Q: What does HSE06 on r2SCAN geometries give for an O atom (bonded to 2 In and 2 Zn; 3.44 Å from the defect) at interstitial H (charge +1; as a hydroxyl; nearest metals In at 2.5 Å, In at 2.7 Å, In at 2.7 Å, In at 2.7 Å and Zn at 2.7 Å) in amorphous In-Ga-Zn oxide (In:Ga:Zn = 2:2:1) (remark: such values missed their lab check; a learned potential made the glass; includes a lasting rearrangement of the glass; the sign means little, as η is near 1)?
A: The nuclear quadrupole coupling constant C_Q of ¹⁷O is -2.10 MHz.